Computed values

## wolframite-type FeO4V (space group P2/c)
r²SCAN+U results
ρ_calc: 4.76 g/cc
energy relative to the most stable decomposition products: 31 meV/atom
experimental value: FeO4V (phase not stated): density 3.65 g/cm³ (crystalline phase)

## BaCu2Te2 (barium copper telluride) (space group Pnma)
HSEsol results
atomic volume: 25.1 Å3/atom

## YIn2Pb intermetallic (space group P4/mmm), (212)-oriented surface
r2SCAN results
work function: 3.77 eV

## Ir32In15AlB32 (iridium indium aluminum boride) (space group C2/m), (110)-oriented surface
r2SCAN results
specific surface energy: 1.28 J m⁻²